Computed values

## high quartz (silicon(IV) oxide), under biaxial strain of -1.6% in the (0001) plane
DFT-PBEsol results
remark: doubtful
hole mass (harmonic mean over directions): 2.217 m_e

## BaCaTi₂O₆ [Amm2], biaxially strained by +2% in the (001) plane, cell otherwise fixed
DFT-PBE results
hole mass (harmonic mean over directions): 1.375 m_e
energy relative to the unstrained cell: 9.810 meV/atom
mean in-plane stress, positive in tension: 6.287 GPa